First-principles data

[DFT-PBEsol] InMnRh2 (space group P4/mmm, No. 123), +2% biaxial strain in the (001) plane: lowest optical phonon frequency at Γ (imaginary shown as negative) = 127.0 cm⁻¹